When rutile TiO2 with 2 Ti replaced by La and 1 by W in a supercell of 16 formula units (most stable configuration found, fully relaxed cell, P1 symmetry, parent rutile axes a ≤ b, monodomain response at 0 K and fixed strain) is calculated with PBEsol (remark: the same calculation in r2SCAN+rVV10 missed its lab check; the rutile cell is partly reconstructed; the rutile cell can't hold a distortion that may lower it; the cell is polar, so this may be a frozen ferroelectric's response; undoped rutile TiO2 comes out much too soft), the a-axis relative permittivity between −1 and +1 MV/cm is 57.2, the change in a-axis polarization from 0 to 1 MV/cm for the field polarity with the smaller response is 4.94 μC/cm², the dielectric energy density under 1 MV/cm applied in the less polarizable sense along a is 2.46 J/cm³, the induced polarization along the a axis at 1 MV/cm for the softer field polarity is 5.02 μC/cm² and the capacitive energy density at an a-axis electric field of 1 MV/cm with the softer polarity is 2.51 J/cm³.